| Crystal | Case | Functional | Remark | Calculated band-gap energy [eV] |
|---|---|---|---|---|
| MgO in the rock-salt structure with Be occupying 8 of the 16 Mg sites in the cell | minimum-energy configuration among those examined, symmetry P1, at zero applied stress | HSE06 on r2SCAN+rVV10 geometries | not checked against measurements; the rock-salt cell is probably only metastable; the rock-salt cell is far from its ideal form | 6.21 |